Calculated properties

Calculations on monoclinic Ba₂P₇Br [P2₁/m] with PBEsol, with HSE06's band energies yield a τm (holes) of 4 fs, a μp along the axis of maximum hole mobility, from full matrix elements of 30 cm2/V·s, a p-type Seebeck coefficient magnitude predicted by that model for 10¹⁸ carriers/cm³ of 530 μV/K, a hole density-of-states effective mass (HSE06 bands) of 1.71 m_e, a weighted electron mobility μ(m*_DOS/me)^(3/2) of 24 cm2/V·s and a hole weighted mobility μw (mobility × DOS mass^(3/2)) of 26 cm2/V·s.

Calculations on monoclinic HgCd₂S₃ [Cc] with PBEsol, with HSE06's band energies yield a τm (holes) of 18 fs, a μp along the axis of maximum hole mobility, from full matrix elements of 46 cm2/V·s, a p-type Seebeck coefficient magnitude predicted by that model for 10¹⁸ carriers/cm³ of 540 μV/K, a hole density-of-states effective mass (HSE06 bands) of 1.73 m_e, a weighted electron mobility μ(m*_DOS/me)^(3/2) of 33 cm2/V·s and a hole weighted mobility μw (mobility × DOS mass^(3/2)) of 95 cm2/V·s.